Calculated properties

formula & space group & functional & result \\
\hline
C13H11ClCuN3 & Cmc21 & r2SCAN+rVV10 & elastic constant (C11) 33.7 GPa; elastic constant (C12) 10.2 GPa; elastic constant (C13) 4.6 GPa; elastic constant (C22) 31.6 GPa; elastic constant (C23) 13.9 GPa; elastic constant (C33) 19.1 GPa \\
C9H10EuNO12 & P-1 & r2SCAN+rVV10 & elastic constant (C45) 5.4 GPa; elastic constant (C46) 1.2 GPa; elastic constant (C56) 3.2 GPa \\
Zr2Ge & P-62m & r2SCAN & elastic constant (C11) 226 GPa; elastic constant (C12) 77.0 GPa; elastic constant (C13) 90.6 GPa; elastic constant (C33) 181 GPa; elastic constant (C44) 85.1 GPa \\
TiNbSb & I4/mmm & r2SCAN & elastic constant (C11) 120 GPa; elastic constant (C12) 102 GPa; elastic constant (C13) 84.7 GPa; elastic constant (C33) 259 GPa; elastic constant (C44) 41.6 GPa; elastic constant (C66) 103 GPa \\
La3Pd5Si & Imma & r2SCAN & elastic constant (C44) 33.0 GPa; elastic constant (C55) 22.2 GPa; elastic constant (C66) 27.6 GPa \\
Fe6O5F7 & P1 & r2SCAN+U & elastic constant (C24) -16.7 GPa; elastic constant (C25) -10.2 GPa; elastic constant (C26) -7.8 GPa; elastic constant (C34) -14.1 GPa; elastic constant (C35) -4.8 GPa; elastic constant (C36) -4.0 GPa \\
SrBiMnSbO6 & Pc & r2SCAN+U & elastic constant (C11) 206 GPa; elastic constant (C12) 77.7 GPa; elastic constant (C13) 79.5 GPa; elastic constant (C22) 173 GPa; elastic constant (C23) 88.3 GPa; elastic constant (C33) 163 GPa \\
Ag4CoF7 & P-1 & r2SCAN+U & elastic constant (C24) 3.6 GPa; elastic constant (C25) 2.1 GPa; elastic constant (C26) 2.4 GPa; elastic constant (C34) -6.9 GPa; elastic constant (C35) 8.5 GPa; elastic constant (C36) 0.4 GPa \\
CaTi2WO8 & C2/m & r2SCAN & elastic constant (C46) 1.2 GPa \\
Ca5Sb2Te2 & Cmce & r2SCAN+rVV10 & elastic constant (C44) 29.0 GPa; elastic constant (C55) 23.7 GPa; elastic constant (C66) 15.2 GPa \\
Ta6MnFe5 & Immm & r2SCAN & elastic constant (C11) 332 GPa; elastic constant (C12) 154 GPa; elastic constant (C13) 170 GPa; elastic constant (C22) 351 GPa; elastic constant (C23) 156 GPa; elastic constant (C33) 327 GPa \\
Mg2FeRuGe2 & Ibam & r2SCAN & elastic constant (C11) 198 GPa; elastic constant (C12) 67.7 GPa; elastic constant (C13) 36.3 GPa; elastic constant (C22) 165 GPa; elastic constant (C23) 63.4 GPa; elastic constant (C33) 169 GPa \\
ScTaCo2 & P4/mmm & r2SCAN & elastic constant (C11) 248 GPa; elastic constant (C12) 114 GPa; elastic constant (C13) 89.1 GPa; elastic constant (C33) 257 GPa; elastic constant (C44) 83.1 GPa; elastic constant (C66) 86.9 GPa \\
Ag2OF3 & P-1 & r2SCAN+rVV10 & elastic constant (C45) -2.2 GPa; elastic constant (C46) 0.1 GPa; elastic constant (C56) 3.0 GPa \\
Cs2TlPaS4 & P2/m & r2SCAN+rVV10 & elastic constant (C46) 5.4 GPa \\
CaPdGa2Al & Imm2 & r2SCAN & elastic constant (C44) 36.1 GPa; elastic constant (C55) 34.0 GPa; elastic constant (C66) 32.3 GPa \\